First-principles data

Within r2SCAN+SOC, Hf2CS MAX phase [P63/mmc] is found to have an E_f of -1.52 eV atom⁻¹.
Within PBEsol, Sr2Cu2SSeF2 [P4mm, #99] is found to have an E_f of -2.09 eV atom⁻¹.
Within HSE06, ordered RbTa0.5Nb0.5O3 [Amm2, #38] (remark: doubtful: it includes the strain energy of another functional's geometry) is found to have an E_f of -2.61 eV atom⁻¹.
Within WC, LiHfPtGa [F-43m] is found to have an E_f of -0.82 eV atom⁻¹.